Calculated properties

DFT (LDA) gives ordered Mg0.25Hg0.5Zn0.25Se in R3m (under uniaxial strain of +2.4% in the [0001] direction) a strain energy per atom of 2.961 meV atom⁻¹ and an axial stress under uniaxial loading (tensile positive) of 1.581 GPa.
DFT-r2SCAN predicts that KAuSe2 in P4/mbm ((100) in-plane biaxial strain of -3%) has a strain energy per atom of 10.94 meV atom⁻¹ and an average in-plane stress (σ_xx + σ_yy)/2 (tensile > 0) of -2.147 GPa.
DFT-r2SCAN gives Cd3Zn3S2Te4 in Cm ((001) in-plane biaxial strain of +1%) a strain energy per atom of 1.628 meV atom⁻¹ and an average in-plane stress (σ_xx + σ_yy)/2 (tensile > 0) of 0.899 GPa.
DFT-r2SCAN gives BiGaO3 in Cm (+1% biaxial strain in the (001) plane) a strain energy per atom of 1.506 meV atom⁻¹ and an average in-plane stress (σ_xx + σ_yy)/2 (tensile > 0) of 2.014 GPa.
DFT (LDA) gives AlBN2 in Pm (+1.5% biaxial strain in the (100) plane, other dimensions held) a strain energy per atom of 6.777 meV atom⁻¹ and an average in-plane stress (σ_xx + σ_yy)/2 (tensile > 0) of 7.978 GPa.
PET-OMat-S (machine-learned potential) predicts that MoPt3 in Pmmn ((100) in-plane biaxial strain of +0.8%) has a strain energy per atom of 2.662 meV atom⁻¹ and an average in-plane stress (σ_xx + σ_yy)/2 (tensile > 0) of 3.378 GPa.
DFT-r2SCAN predicts that LiSb3O4Cl2 in Amm2 (under biaxial strain of +3% in the (100) plane, other dimensions fixed) has a strain energy per atom of 12.10 meV atom⁻¹ and an average in-plane stress (σ_xx + σ_yy)/2 (tensile > 0) of 3.536 GPa.
DFT-PBEsol gives CuCdGaS3 in Cm ((001) in-plane biaxial strain of -1.5%) a strain energy per atom of 2.788 meV atom⁻¹ and an average in-plane stress (σ_xx + σ_yy)/2 (tensile > 0) of -1.484 GPa.
CHGNet 0.3.0 (machine-learned potential) gives SiC (silicon carbide) in Imm2 (under biaxial strain of +2.25% in the (010) plane, other dimensions fixed) a strain energy per atom of 16.50 meV atom⁻¹ and an average in-plane stress (σ_xx + σ_yy)/2 (tensile > 0) of 10.04 GPa.
DFT-HSE06 predicts that AuSn2 in Pnnm (+1.5% biaxial strain in the (010) plane) (remark: doubtful) has a strain energy per atom of 4.092 meV atom⁻¹.
r2SCAN+rVV10 predicts that Pb3SnSe3Te in R3m ((0001) in-plane biaxial strain of -1%) has a strain energy per atom of 1.380 meV atom⁻¹ and an average in-plane stress (σ_xx + σ_yy)/2 (tensile > 0) of -0.745 GPa.
DFT-PBEsol predicts that ordered Sc0.25Ga0.5Al0.25N in Cmmm ((010) in-plane biaxial strain of +1%) has a strain energy per atom of 1.942 meV atom⁻¹ and an average in-plane stress (σ_xx + σ_yy)/2 (tensile > 0) of 3.510 GPa.
PET-OMat-S (machine-learned potential) predicts that Ti3Zn2Ga in P4/mmm (under biaxial strain of +1.5% in the (001) plane, other dimensions fixed) has a strain energy per atom of 4.670 meV atom⁻¹ and an average in-plane stress (σ_xx + σ_yy)/2 (tensile > 0) of 3.107 GPa.
MACE-MPA-0 (machine-learned potential) gives SrMoF6 in I4/m (under uniaxial strain of +1% in the [110] direction) (remark: doubtful) a strain energy per atom of 0.766 meV atom⁻¹ and an axial stress under uniaxial loading (tensile positive) of 1.090 GPa.
WC predicts that Pb2AlTaO6 in Fm-3m (-3% biaxial strain in the (001) plane) has a strain energy per atom of 23.51 meV atom⁻¹ and an average in-plane stress (σ_xx + σ_yy)/2 (tensile > 0) of -11.02 GPa.
DFT-PBEsol predicts that NaLiAg2HfS4 in P-42m (under biaxial strain of +2% in the (001) plane, other dimensions fixed) has a strain energy per atom of 5.135 meV atom⁻¹ and an average in-plane stress (σ_xx + σ_yy)/2 (tensile > 0) of 1.631 GPa.